First-principles data

- bare W(110), reaction Mo(NMe2)4 → Mo(NMe2)3* + NMe2* (Mo(NMe2)4 = tetrakis(dimethylamido)molybdenum) at a full inhibitor layer of (dimethylamino)trimethylsilane (bound by SiMe3(NMe2) → SiC5H14N* + ½ H2; 2.0 per nm²), less one molecule per cell,, 1.48 nm² cell: r2SCAN+rVV10 reacting Mo···N separation at the transition state 3.19 Å, reacting Mo···W separation at the transition state 2.84 Å, reacting N···W separation at the transition state 3.57 Å
- a-Si3N4 with 4.3 NH2/nm² and 4.3 NH/nm², reaction Mo(CO)6 → Mo(CO)5* + CO at a full inhibitor layer of acetic acid (bound by AcOH + NH2* → C2H3O2* + NH3; 4.3 per nm²), 1.16 nm² supercell: r2SCAN+rVV10 (remark: one patch of a glass that a learned potential made; the slab has a lower form) reacting Mo···N separation at the transition state 3.25 Å, reacting Mo···C separation at the transition state 3.18 Å
- bare TiN(100) surface, reaction Mo(NtBu)2(NMe2)2 → Mo(NtBu)2(NMe2)* + NMe2* (Mo(NtBu)2(NMe2)2 = bis(tert-butylimido)bis(dimethylamido)molybdenum) at a full inhibitor layer of trimethoxy(propyl)silane (bound by Si(nPr)(OMe)3 → SiC5H13O2* + CH3O*; 1.7 per nm²), 1.78 nm² supercell: r2SCAN+rVV10 (remark: its electronic state is in doubt) reacting Mo···N separation at the transition state 2.84 Å, reacting N···Ti separation at the transition state 2.25 Å
- clean Mo(110), reaction [C6H17N2Si]* + Mo(MeCp)(CO)2(NO) → [C6H17N2Si]Mo(MeCp)(CO)(NO)* + CO (Mo(MeCp)(CO)2(NO) = dicarbonyl(methylcyclopentadienyl)(nitrosyl)molybdenum) at a full inhibitor layer of bis(dimethylamino)dimethylsilane (bound by SiMe2(NMe2)2 → SiC6H17N2* + ½ H2; 2.0 per nm²), 1.54 nm² supercell: r2SCAN+rVV10 (remark: an unconfirmed saddle) reacting Mo···N separation at the transition state 2.37 Å, reacting Mo···C separation at the transition state 2.32 Å